DFT results

r2SCAN+rVV10 predicts that a free-standing (001) film of 6 cation layers cut from monoclinic (P21/c) HfO2 (with 2 HCl taken up on each face per 26 Å² cell) (remark: not checked against measurements) has a tensile surface stress along the 5.09 Å in-plane lattice vector (compression negative) of -4.02 N/m, a surface stress τ transverse to the 5.09 Å unit-cell edge (τ > 0 tensile) of -2.13 N/m and a magnitude of the surface shear stress along the 5.09 Å cell edge of 1.05 N/m.